Simulation summary

We ran r2SCAN+rVV10 on Cs4CdSb2 [R-3m] and found that its V$_{zz}$(Cd) is -28.2 ×10²¹ V/m², its η$_Q$(Cd) is 0.00, its V$_{zz}$(Sb) is 16.5 ×10²¹ V/m², its η$_Q$(Sb) is 0.00, its Sb quadrupolar coupling constant C$_Q$ (absolute value) is 216 MHz and its max. NQR freq. (Sb) is 64.9 MHz.